r²SCAN+rVV10 predicts that the reaction PhPO3H2 → C6H6O3P* + H* (by O-H scission, opening one of the surface's Si-O bonds; PhPO3H2 = phenylphosphonic acid) on methylated amorphous SiO2 (a model of SiOCH), with 2.8 Si-CH3 and 1.4 OH per nm² (1.45 nm² cell) (remark: this method missed its lab check on barriers; a lower path may exist; one patch of a glass that a learned potential made; the slab may have a lower form) has an activation energy from the adsorbed state of 1.73 eV and an apparent activation energy relative to the separated reactants of 0.30 eV.
HSE06-D3(BJ)//r²SCAN+rVV10 predicts that the ligand transfer F* + SiCl2(CH3)2 → Cl* + SiFCl(CH3)2, which hands Cl to a top Al atom (originally bonded to 5 F) on amorphous-state AlF3 (1.39 nm² cell) (remark: r2SCAN+rVV10 missed its lab check on barriers; a higher saddle may lie on the way; one site of one small amorphous model; the barrier may be largely the molecule's release from another site) has an activation barrier relative to the adsorbed state of 1.43 eV, an E_TS relative to the separated reactants of 0.31 eV and a reverse activation barrier relative to the adsorbed products of 0.84 eV.